Calculated properties

According to r²SCAN on HSE06 geometries, a defect pair of a vacant oxygen site and a vacant oxygen site in α-Al2O3 in #167 (charge +1, spin 1/2, about Ci symmetry, nucleus: Al with 4 O at 1.85 to 1.97 Å, 3.27 Å from the atom with the most spin, mean of 2 alike) (remark: the isotropic part lacks core polarization) has an a_iso(²⁷Al) of -106 MHz and a ²⁷Al dipolar hyperfine coupling b (A_∥ = a_iso + 2b) of 10.8 MHz.

According to DD-PBE0 on HSE06 geometries, a defect pair of a substitutional zinc impurity and a substitutional zinc impurity in diamond cubic Si (charge 0, spin 1, about D3d symmetry, nucleus: Si with 4 Si at 2.35 to 2.36 Å, 5.87 Å from the atom with the most spin, mean of 12 alike) (remark: the ground state is unsure; probably depends on the cell's size) has a N↑ − N↓ in the atom's Voronoi cell of 0.007 electrons.

At the ωB97M-V//ωB97X-D3(BJ) level, the gas-phase dissociation Ni(MeCp)F⁻ → Ni(MeCp)⁻ + F (remark: not checked against measurements; the double hybrid and the other functionals disagree; a ground state's spin is unsure) shows an E_diss at 0 K of 5.73 eV.

According to scalar-relativistic LDA, the isolated neutral Se–Au diatomic system (lowest-lying state found, classical elastic scattering, repulsive part of the interaction, vs. relative kinetic energy) (remark: not checked against measurements) has a momentum-transport cross section for collisions at 100 eV of 4.79 Å², a momentum-transport cross section for collisions at 300 eV of 3.19 Å², a momentum-transport cross section for collisions at 1000 eV of 1.83 Å² and a momentum-transport cross section for collisions at 3000 eV of 1.01 Å².

At the B2GP-PLYP-D3(BJ)//ωB97X-D3(BJ) level, the gas-phase DEA reaction CoOBr + e⁻ → CoBr + O⁻ (remark: not checked against measurements; spin-contaminated; an electronic state is unsure) shows a thermochemical threshold at 0 K of 3.46 eV.

At the rev-vdW-DF2 level, Al(CH2CHCH2)I* on Al/Ir-terminated IrAl(110) shows a Bader net charge Q_ads of 0.50 e, a ΔΦ upon adsorption (1 adsorbate per 1.02 nm²) of -0.10 eV and a highest-frequency harmonic mode of the adsorbate of 3070 cm⁻¹.

According to RPBE//rev-vdW-DF2, the reaction CH3CHCHC* → CH2CHCHC* + H* on Ru(10-11) has an intrinsic activation energy of the surface step, from the adsorbed reactant of 0.53 eV.

At the HSE06 hybrid DFT level, wurtzite Ga0.75Sc0.25N with B on 16.7% of the cation sites (stress-free, one quasi-random Ga28Sc12B8N48 cell, single domain) (remark: not checked against measurements) shows an elastic modulus C11 of 311 GPa, an elastic modulus C12 of 145 GPa, an elastic modulus C13 of 126 GPa, an elastic modulus C33 of 275 GPa and an elastic modulus C44 of 88 GPa.

According to r²SCAN + Boltzmann transport, bcc Mo(110) roughened by 0.5 monolayer of its own atoms on random lattice sites and then with 3.6 Cl atoms per nm², deposited at random and annealed (mean over 2 configurations, 112 Å² surface unit cell) (remark: this method missed its lab check) has a 1 - p (0 for a specular surface) of 0.784, a current-direction-averaged slope of film resistivity versus inverse thickness per surface, thick-film limit of 8.26 μΩ cm nm, a one surface's contribution to (ρ − ρ_0)d in a thick film with current along [001] of 9.90 μΩ cm nm and a one surface's contribution to (ρ − ρ_0)d in a thick film with current along [1-10] of 6.62 μΩ cm nm.

According to harmonic transition-state theory on r²SCAN+rVV10//rev-vdW-DF2, the reaction CH3* + O* → CH2* + OH* on Pt(111) (remark: the same calculation in rev-vdW-DF2 missed its lab check on barriers) has a log10 of the site-normalized forward rate constant in s⁻¹ at unit coverages, 200 °C of -3.5, a log10 of the site-normalized forward rate constant in s⁻¹ at unit coverages, 300 °C of -0.7, a log10 of the site-normalized forward rate constant in s⁻¹ at unit coverages, 400 °C of 1.2 and a base-10 logarithm of the per-site reverse rate constant in s⁻¹ at 300 °C and unit coverages of 1.2.

According to HSE06 hybrid DFT, CaPtGa intermetallic in #62 (r2SCAN-optimized geometry with lattice parameters b < a < c) has an areal ballistic conductance for transport normal to the (001) plane of 0.380 ×10¹⁵ S/m², an areal ballistic conductance for transport normal to the (100) plane of 0.501 ×10¹⁵ S/m², an areal ballistic conductance for transport normal to the (010) plane of 0.620 ×10¹⁵ S/m², an areal ballistic conductance for transport normal to the (110) plane of 0.620 ×10¹⁵ S/m², an areal ballistic conductance for transport normal to the (101) plane of 0.466 ×10¹⁵ S/m² and an areal ballistic conductance for transport normal to the (011) plane of 0.565 ×10¹⁵ S/m².

At the LAK on r²SCAN geometries level, a Ga atom (bonded to 4 O at 1.82 to 1.86 Å) (the higher in coupling of 2 such) in a-GaZnO (Ga:Zn = 2:1) (defect-free quenched configuration #1) (remark: such values missed their lab check; a learned potential made the glass) shows a ⁷¹Ga quadrupole coupling constant (C_Q) of 13.1 MHz.

At the r²SCAN on HSE06 geometries level, a defect pair of a vacant oxygen site and a vacant zinc site in indium gallium zinc oxide InGaZnO4 in #10 (Ga and Zn ordered in rows, charge +1, spin 1/2, on the O site with 2 Ga and 2 Zn at a mean 1.99 Å, about C1 symmetry, nucleus: Ga with 4 O at 1.84 to 1.96 Å, 3.84 Å from the atom with the most spin) (remark: the isotropic part lacks core polarization; in a test radical the isotropic part was over 25% off the all-electron value) shows a gallium-69 contact hyperfine constant of -18.9 MHz and an axial hyperfine coupling constant b of ⁶⁹Ga (with A∥ = a + 2b) of 0.15 MHz.

According to PBEsol on r²SCAN+rVV10 geometries, a rutile TiO2/GeO2 (100) superlattice (5 + 1 cation layers per period, relaxed at zero stress, P2/m, referred to the ideal rutile unit cell axes) (remark: not checked against measurements) has an average Born effective charge of O along the a axis of -2.87 e, a mean Born effective charge Z*_bb of O of -2.89 e and a Born effective charge along c averaged over all O ions of -3.56 e.

According to r²SCAN + T-matrix and Boltzmann transport, O on C's site in 4H-SiC in P63mc (4H polytype, hexagonal (h) C site, neutral, O relaxed off the site, 1e20 defects/cm³, averaged over directions) (remark: this method missed its lab check; rough, as a distortion around the defect is nearly unstable) has a lattice thermal conductivity at 300 K with a boundary scattering length of 20 nm of 24.4 W/m·K, a lattice thermal conductivity at 300 K with a boundary scattering length of 100 nm of 49.1 W/m·K and a lattice thermal conductivity at 300 K with a boundary scattering length of 1000 nm of 72.9 W/m·K.

At the DFT (PBEsol) level, the band of the N-H stretch of hydrogen-bonded NH bonded to two Si (one mode per cell) at the reacting site after the step N-HfCl3* + NH3 → N-HfCl2(NH2)* + HCl (earlier: HfCl4 binds at N-H and loses Cl as HCl) on β-Si3N4(0001) with 6.0 NH2/nm² and 6.0 NH/nm² (cell covering 1.5 square nanometres) (remark: the product may have lower forms) shows a bond length averaged over the stretching bonds of 1.057 Å.

At the harmonic transition-state theory on r²SCAN+rVV10//rev-vdW-DF2 level, the surface reaction SiH3CH3_ads → CH3_ads + SiH3_ads on NiSi2(111), Si termination (remark: the same calculation in rev-vdW-DF2 missed its lab check on barriers) shows a log10(k_f/s⁻¹) at 200 °C of -4.8, a log10(k_f/s⁻¹) at 300 °C of -2.0, a log10(k_f/s⁻¹) at 400 °C of 0.1, a base-10 logarithm of the per-site reverse rate constant in s⁻¹ at 300 °C and unit coverages of -10.8 and a log10 of the reaction probability per gas-surface collision at 300 °C of -14.6.

According to HSE06 hybrid DFT, interstitial H in Aurivillius-phase SrBi2Ta2O9 in Cmc21 (with the pure elements as reservoirs) (remark: a lower state may be missing; not checked against measurements) has a defect formation energy E^f for a mid-gap Fermi level of -0.97 eV, a most stable charge state with the Fermi level at midgap of 1 e and a defect formation energy ΔH_D,q (q = +1, E_F = E_V) of -2.86 eV.

According to r2SCAN meta-GGA, an O2_i molecule in a-In-Ga-Zn-O at an In:Ga:Zn atomic ratio of 1:3:6 (charge -1, as a superoxide ion, with O bonded to Ga at 2.06 Å, Zn at 2.27 Å, and O bonded to Zn at 2.05 Å) (remark: a learned potential made the glass) has a bond length d(O-O) of 1.331 Å, a largest harmonic vibrational wavenumber with only the defect atoms free to move of 1144 cm⁻¹ and an avg. Bader charge per atom of that O of -0.40 e.

According to scalar-relativistic r²SCAN, the isolated neutral Kr–Rb diatomic system (lowest-energy state found, separate α and β spatial orbitals) has a difference between the numbers of majority- and minority-spin electrons at 2.2 Å of 1, a difference between the numbers of majority- and minority-spin electrons at 2.4 Å of 1, a difference between the numbers of majority- and minority-spin electrons at 2.6 Å of 1, a difference between the numbers of majority- and minority-spin electrons at 2.8 Å of 1, a difference between the numbers of majority- and minority-spin electrons at 3 Å of 1 and a difference between the numbers of majority- and minority-spin electrons at 3.25 Å of 1.

According to PBE0-D3(BJ)/SMD//B3LYP-D4, hydrolytic Si–O cleavage facilitated by aqueous H2PO4⁻ in a Si(OH)F2-OSiH3 cluster representing SiO2 (3 extra explicit H2O, [etchant] = 1 M, associative pathway) (remark: this method missed its lab check; the change with temperature is unreliable) has a log10 of the pseudo-first-order Eyring rate constant per bond in s⁻¹ at 80 °C and 1 mol/L etchant of 6.1 and a log10 of the pseudo-first-order Eyring rate constant per bond in s⁻¹ at 160 °C and 1 mol/L etchant of 5.5.

According to HSE06 hybrid DFT, a defect pair of a gallium-on-zinc substitution and a vacant zinc site in wurtzite ZnO in #186 (lowest-energy state along the hop path) (remark: a rival form or path lies close; not checked against measurements) has a trace of the relaxation volume tensor for q = -1, E_F at the VBM of 0.5 Å^3 and a trace of the relaxation volume tensor for q = -1, E_F at the CBM of -2.1 Å^3.

At the transition-state theory on RPBE with r²SCAN+rVV10's prefactor level, an individual Al atom on the (111) surface of Au (remark: the same calculation in r2SCAN+rVV10 missed its lab check on barriers; only a scale, as the barrier is under 3 kT) shows an adatom hop rate per path along the easy diffusion direction at 25 °C of 4.8e+11 s⁻¹, an adatom hop rate per path along the easy diffusion direction at 100 °C of 7.3e+11 s⁻¹, an adatom hop rate per path along the easy diffusion direction at 250 °C of 1.2e+12 s⁻¹ and an adatom hop rate per path along the easy diffusion direction at 400 °C of 1.5e+12 s⁻¹.

According to dielectric-dependent range-separated hybrid r²SCAN, N-for-Si substitution in a freestanding monolayer of WSi2N4 (remark: an unsure charge correction; such values missed their lab check) has a (-1/-2) double acceptor level above the valence band of 2.38 eV, a (-1/-2) double acceptor level below the conduction band of 0.88 eV and a vacuum-referenced (-1/-2) charge transition level of -3.41 eV.